Computed values

GaSnSbO6 (P42nm, tetragonal), pair: Sb Sn by PET-MAD, in a cluster expansion on structures that the potential relaxed and DFT didn't -> critical temperature for disordering predicted by a machine-learned interatomic potential's cluster expansion 720 K, temperature of complete disorder from a cluster expansion fitted to a machine-learned potential 760 K, antisite fraction at 1000 K from an MLIP-based cluster expansion 50 %, cluster-expansion ordering energy based on a machine-learned interatomic potential 13 meV per atom
MgHf2Ti3N6 (C2/m), pair: Mg Ti by PET-MAD, in a cluster expansion on structures that the potential relaxed and DFT didn't -> critical temperature for disordering predicted by a machine-learned interatomic potential's cluster expansion 470 K, temperature of complete disorder from a cluster expansion fitted to a machine-learned potential 2640 K, antisite fraction at 1000 K from an MLIP-based cluster expansion 53 %, cluster-expansion ordering energy based on a machine-learned interatomic potential 10 meV per atom